| crystal | system | theory | remark | result |
|---|---|---|---|---|
| wurtzite Al0.75Sc0.25N with Ti on 8.33% of the cation sites and C on 8.33% of the anion sites | stress-free, one quasi-random Al32Sc12Ti4C4N44 cell | PBEsol | - | stiffened longitudinal acoustic velocity along c 8.53 km s⁻¹ |
| aqueous equilibrium [Bi(C3H4N2)(H2O)7]³⁺ ⇌ [Bi(C3H4N2)(OH)(H2O)5]²⁺ + H2O + H⁺ | ligand, in any protonation state: imidazole | PBE0-D3(BJ)/SMD//B3LYP-D4 with no outer waters and a literature proton hydration energy | the same calculation in ωB97M-V/SMD missed its lab check; the method's mean absolute error on like measurements is 4.1 log units | pK_a at 25 °C 0.7 |